DFT results

Task: estimate the GGA-PBEsol result for La$_3$Y$_5$O$_{12}$ [No. 6].
Answer: cell volume per atom 13.6 Å^3/atom

Task: estimate the r²SCAN result for Ta substituting for Zn in ilmenite-type ZnGeO3 [R-3] (25% Ta).
Answer: lattice constant a 5.200 angstrom, c lattice constant 13.92 angstrom, avg. dopant–NN distance (3 neighbors) 1.862 angstrom and change in average atomic volume 10.17 %

Task: estimate the r²SCAN result for a neutral $\mathrm{Hf_{Ba}}$ center in BaHfAs$_2$ [No. 166] (supercell of 28 atoms).
Answer: mean outward displacement of first-shell atoms from the defect site -0.139 angstrom and largest atomic shift in the host crystal 0.148 angstrom

Task: estimate the HSE result for the (100) surface of CaHfIr [P4/nmm] (9.0 Å film) (remark: doubtful: it includes the strain energy of another functional's geometry).
Answer: surface energy γ 1.22 J/m²